{"compound": "C3H3N7S3", "space_group": "P-1, no. 2", "method": "r2SCAN+D3(BJ)", "remark": "doubtful", "hole effective mass mh* harmonically averaged over directions [m_e]": 4.903}
{"compound": "C4H7BrINTe2", "space_group": "Cc, no. 9", "system": "ε = +2% along [001], all other strain components zero", "method": "DFT (PBEsol)", "hole effective mass mh* harmonically averaged over directions [m_e]": 2.357, "strain energy Es [meV atom⁻¹]": 0.280, "longitudinal stress in uniaxial tension (+) or compression (−) [GPa]": 0.262}